At the DFT (r2SCAN) level, Sc2Hf3ZrC3N3 [Pmma] shows a mass density of 9.09 g cm⁻³, an E_hull (compound itself excluded from the hull) of 27 meV per atom, an E_coh of 7.44 eV atom⁻¹ and a DOS at EF of 0.14 per eV per atom. According to DFT (r2SCAN), PaVO5 (0 1 1) [P21/c] has a specific surface energy of 0.72 J/m^2.